Calculations on the Al6As3SbP2 (010) surface in Cm (18.1-Å-thick slab) with GGA-PBE yield an electron affinity of 4.27 eV. With r²SCAN, we obtain for a (110) film of SiO2 (about 12 Å thick, with S for the outermost O) an electron affinity of 3.86 eV.